With ωB97M-V//ωB97X-D3(BJ), we obtain for the gas-phase dissociation GaMe2(OAc)⁻ (rearranged) → GaMe2 + OAc⁻ (remark: not checked against measurements; the ion is at best metastable) a D(0 K) of 1.64 eV.

Calculations on the gas-phase dissociation Rh(OMe)2⁺ (rearranged) → Rh(OMe) + OCH3⁺ (rearranged) with ωB97M-V//ωB97X-D3(BJ) (remark: not checked against measurements; unsure, as CCSD(T) disagrees) yield a D(0 K) of 3.08 eV.